First-principles data

r²SCAN+rVV10 gives YH$_2$Br (space group P$\bar{3}$m1) (calculated at 300 K) a phonon frequency below which 50% of the heat is carried for a grain size of 100 nm of 90 cm^-1 and a phonon frequency below which 90% of the heat is carried for a grain size of 100 nm of 187 cm^-1.